| crystal | space group | theory | result | measured |
|---|---|---|---|---|
| Ba2Si5N8 | Pmn21 | r²SCAN+rVV10 | ρ_calc 4.66 g/cm^3; energy relative to competing phases -24 meV atom⁻¹; cohesive energy (E_coh) 5.91 eV atom⁻¹ | - |
| ZrGeTe | P4/nmm | r²SCAN+rVV10 | ρ_calc 7.07 g/cm^3; energy relative to competing phases -59 meV atom⁻¹; cohesive energy (E_coh) 5.10 eV atom⁻¹; N(EF) 0.18 per eV per atom | density 7.51 g/cm³ (tetragonal, directly measured, not X-ray) |
| MgAgAs-type ErPdSb | - | r²SCAN+rVV10 | ρ_calc 9.61 g/cm^3; energy relative to competing phases -155 meV atom⁻¹ | - |
| Bi3AlS6 (bismuth aluminum sulfide) | P21/m | r²SCAN+rVV10 | ρ_calc 5.78 g/cm^3; energy relative to competing phases 33 meV atom⁻¹; cohesive energy (E_coh) 3.59 eV atom⁻¹ | - |
| Al2HfF6 (aluminum hafnium fluoride) | P-3m1 | HSE06+D3 | ρ_calc 3.74 g/cm^3; energy relative to competing phases 497 meV atom⁻¹ | - |
| Np-Bi compound NpBi3 | Pm-3m | DFT (r2SCAN) | ρ_calc 11.85 g/cm^3; cohesive energy (E_coh) 3.13 eV atom⁻¹; N(EF) 0.61 per eV per atom | - |
| Cs2ZnSnTe4 (cesium zinc tin telluride) | I-42m | r²SCAN+rVV10 | ρ_calc 5.31 g/cm^3; energy relative to competing phases -6 meV atom⁻¹; cohesive energy (E_coh) 2.89 eV atom⁻¹ | - |
| Hf3CSb | Cmcm | DFT (r2SCAN) | ρ_calc 12.36 g/cm^3; energy relative to competing phases -30 meV atom⁻¹; cohesive energy (E_coh) 6.64 eV atom⁻¹; N(EF) 0.40 per eV per atom | - |